With hybrid DFT (HSE06), we obtain for a neutral Ni-site vacancy (v_Ni) in V7Ni (space group #229) (Ni-rich environment, 32 atoms per supercell) (remark: doubtful: it includes the strain energy of another functional's geometry) a defect formation enthalpy ΔHf of 2.28 eV.
Calculations on a neutral Se antisite on the S site (Se_S) (site 3 of 3) in GaAsS3Se (space group #1) (pure-element reservoirs, 36-atom supercell) with DFT (PBEsol) yield a defect formation enthalpy ΔHf of 0.15 eV.
With DFT (PBEsol), we obtain for a neutral Na-site vacancy (V_Na) in Fr2NaAsBr6 (space group #225) (pure-element reservoirs, 40-atom supercell) a defect formation enthalpy ΔHf of 3.35 eV.
Calculations on the neutral C interstitial (C_i) in LaPt2ZnSi (space group #129) (pure-element reservoirs, 30-atom supercell) with DFT (r2SCAN) yield a defect formation enthalpy ΔHf of 1.38 eV.